Calculated properties

the dissociation of adsorbed Hf(NH)F4 into adsorbed Hf(NH)F3 and F on the Hf/N-terminated HfN(100) surface was studied in rev-vdW-DF2 (remark: this method missed its lab check), where its forward activation barrier from the adsorbed reactant equals 1.26 eV.
Within optB88-vdW//rev-vdW-DF2, the reaction HCOOH* → COOH* + H* on Ru(0001) precovered with 0.6 cymene per nm² (1.59 nm² cell, cymene: p-cymene) (remark: the same calculation in rev-vdW-DF2 missed its lab check on clean surfaces' barriers) is found to have a forward activation barrier from the adsorbed reactant of 0.34 eV and an E_a,rev (from separately adsorbed products) of 1.11 eV.